Simulation summary

α-Al2O3 (space group R-3c), Cl on O's site next to Y on Al's site, charge +2, spin 1/2, about C1 symmetry, nucleus: Al with 6 O at 1.84 to 1.98 Å, 1.87 Å from the atom with the most spin / HSE06 (remark: the isotropic part lacks core polarization) / ²⁷Al principal hyperfine constant A$_{ii}$ (smallest in magnitude) -15.6 MHz / intermediate-magnitude principal component of A(²⁷Al) -18.0 MHz / ²⁷Al principal hyperfine constant A$_{ii}$ (largest in magnitude) -18.6 MHz
alpha-quartz germanium dioxide, complex formed by an Al substitutional on Ge and a N substitutional on O, charge +1, spin 1/2, about C1 symmetry, nucleus: Al with 3 O at 1.68 to 1.89 Å and 1 N at 1.94 Å, part of the defect, 1.94 Å from the atom with the most spin / HSE06 (remark: the isotropic part lacks core polarization) / ²⁷Al principal hyperfine constant A$_{ii}$ (smallest in magnitude) -16.3 MHz / intermediate-magnitude principal component of A(²⁷Al) -20.7 MHz / ²⁷Al principal hyperfine constant A$_{ii}$ (largest in magnitude) -22.0 MHz